First-principles data

gas-phase dissociative ionization e⁻ + MgCl(OMe) → Mg(OMe) + Cl⁺ + 2 e⁻ | B2GP-PLYP-D3(BJ)//ωB97X-D3(BJ) (remark: not checked against measurements) | 0 K thermochemical limit for the reaction 17.61 eV
gaseous BH3(SMe2), name: (dimethyl sulfide)trihydridoboron | r2SCAN-D4//ωB97X-D3(BJ) (remark: not checked against measurements) | vertical ionisation energy (VIE) 9.78 eV | adiabatic IE 8.88 eV
surface reaction SiF3I* → SiF3* + I* on the Ni-terminated δ-Ni2Si(100) surface (axes b < a < c) | harmonic transition-state theory on RPBE//rev-vdW-DF2 (remark: DFT didn't follow the whole path) | decadic logarithm of the forward rate coefficient in s⁻¹ at 200 °C 7.6 | decadic logarithm of the forward rate coefficient in s⁻¹ at 300 °C 8.4 | decadic logarithm of the forward rate coefficient in s⁻¹ at 400 °C 9.0 | log10 of the reverse rate constant in s⁻¹ at 300 °C, per site at unit coverages -2.7 | common logarithm of the reaction probability per molecule striking the surface from the gas at 300 °C -7.5
gas-phase DEA channel In(allyl) + e⁻ → allyl⁻ + In | B2GP-PLYP-D3(BJ)//ωB97X-D3(BJ) (remark: not checked against measurements; a structure keeps a stray imaginary mode) | 0 K thermochemical limit for the reaction 1.51 eV
monoclinic ZrO2 [P2_1/c], F_i, net spin 2 μB at charge +1 and 1 μB at charge 0, in a metastable form at charge 0 | DD-r2SCAN (remark: the same atoms are lower as another defect; such values missed their lab check) | vertical optical emission energy, conduction band to defect, charge +1 before capture 3.32 eV
anatase (TiO2), Fe_Ti, charge +2, spin 2, about Cs symmetry, nucleus: Ti with 6 O at 1.89 to 2.03 Å, 3.02 Å from the atom with the most spin | hybrid DFT (HSE06) (remark: not checked against measurements; a lower, rearranged state exists; the sign means little, as η is near 1) | nuclear quadrupole coupling constant CQ of ⁴⁷Ti -8.40 MHz | asymmetry parameter η 0.94
gold interstitial in amorphous W2N, relaxed from the largest voids, mean over sites | DFT (r2SCAN) (remark: a learned potential made the glass) | Bader effective charge of Au at the easiest hop's saddle, positive for electron loss -0.79 e | Bader volume of Au at the transition state of the easiest hop 20.8 Å3 | magnetic moment of Au at the saddle point of the lowest-barrier hop 0.0 μB | dNN(Au) at the saddle point of the lowest-barrier hop 2.39 Å
single Na atom on suspended 1H-MoS2 monolayer with a nearest opposite-face pair of S vacancies at 2% biaxial tension | RPBE on r2SCAN+rVV10 geometries (remark: not checked against measurements) | ΔE‡ for passage through the sheet, relative to the landing site 5.27 eV